DFT results

[vdW-DF2] BaSiGe (P2/c, No. 13): density of states within about 0.4 eV of the Fermi energy = 0.226 states/eV per atom
[PBEsol+D3(BJ)] In5S7 (C2/m, No. 12): density of states within about 0.4 eV of the Fermi energy = 0.150 states/eV per atom
[r2SCAN meta-GGA] ordered Ba0.5Sr0.5Al2Ge2 (Cmmm, No. 65) (remark: doubtful: it relaxed to a cell whose proportions differ from the given one's by over 8%): density of states within about 0.4 eV of the Fermi energy = 0.174 states/eV per atom
[HSE06 hybrid DFT] Ni4LaB (P6/mmm, No. 191): density of states within about 0.4 eV of the Fermi energy = 0.331 states/eV per atom
[HISS] MgMnSn (P4/nmm), As substituting for Sn, 1 in 8: density of states within about 0.4 eV of the Fermi energy = 0.250 states/eV per atom, spin polarization near the Fermi level = -14.35 %, net magnetic moment of the simulation cell (spin only) = 34.22 μB, largest atomic spin magnetic moment = 4.485 μB
[vdW-DF3-opt2] Bi4Ba10O3 (I4/mmm, No. 139), Pb_Bi (9-fold site), 1 in 8: density of states within about 0.4 eV of the Fermi energy = 0.468 states/eV per atom
[r2SCAN meta-GGA] Ag2Au8Sc (C2/m, No. 12): density of states within about 0.4 eV of the Fermi energy = 0.272 states/eV per atom
[rev-vdW-DF2] TiNb2Cu (P4mm), Mo substituting for Ti, 1 in 8: density of states within about 0.4 eV of the Fermi energy = 0.999 states/eV per atom
[GFN1-xTB (tight binding)] NbW3S7Se (P3m1): density of states within about 0.4 eV of the Fermi energy = 0.300 states/eV per atom
[HSE06 hybrid DFT] Y5Si3 (P63/mcm, No. 193), Zn_Si, 1 in 12: density of states within about 0.4 eV of the Fermi energy = 0.476 states/eV per atom
[r2SCAN meta-GGA] In3Sr2 (C2/m, No. 12), Cd_In (9-fold site), 1 in 18: density of states within about 0.4 eV of the Fermi energy = 0.678 states/eV per atom
[DFT-LDA] Al3MnV12 (Pmmm, No. 47): density of states within about 0.4 eV of the Fermi energy = 1.171 states/eV per atom
[DFT (PBEsol)] γ-CuTi, Sn_Cu, 1 in 16: density of states within about 0.4 eV of the Fermi energy = 0.574 states/eV per atom
[HSE12] ZrIn2Ga (P4/mmm), neutral Ga vacancy, 32-atom cell: density of states within about 0.4 eV of the Fermi energy = 0.343 states/eV per atom
[HSE06 hybrid DFT] Hf3WAl8 (Cm): density of states within about 0.4 eV of the Fermi energy = 0.386 states/eV per atom
[r2SCAN+SOC] α-AuTi, Pb_Ti, 1 in 16: density of states within about 0.4 eV of the Fermi energy = 0.566 states/eV per atom
[DFT (PBEsol)] LaScNi4 (P6/mmm): density of states within about 0.4 eV of the Fermi energy = 0.890 states/eV per atom, spin polarization near the Fermi level = -1.38 %, largest atomic spin magnetic moment = 0.064 μB
[HSE06 hybrid DFT] Pd8PtAs2 (P-1, No. 2): density of states within about 0.4 eV of the Fermi energy = 0.472 states/eV per atom
[TM] Y2Pt3NiGe4 (C222) (remark: doubtful: the cells may differ in a second way, such as a distortion that only some of them made, so their differences needn't come from the stated change): density of states within about 0.4 eV of the Fermi energy = 0.553 states/eV per atom
[DFT (PBEsol)] Pd12CuIn3 (P4/mmm), Sn substituting for In (site 1 of 2), 1 in 6: density of states within about 0.4 eV of the Fermi energy = 0.772 states/eV per atom
[HSE12] Ag3AuSc2 (P4mm, No. 99), In_Au, 1 in 4: density of states within about 0.4 eV of the Fermi energy = 0.210 states/eV per atom
[r2SCAN meta-GGA] InNi6Sb (P4/mmm, No. 123) (remark: doubtful: the average over energy may be far from the value at the Fermi level itself, and can even change the other way): density of states within about 0.4 eV of the Fermi energy = 0.796 states/eV per atom
[HSE06 hybrid DFT] Al4CuNi (P-3m1, No. 164): density of states within about 0.4 eV of the Fermi energy = 0.271 states/eV per atom
[r2SCAN meta-GGA] InAgSr (P31m, No. 157): density of states within about 0.4 eV of the Fermi energy = 0.554 states/eV per atom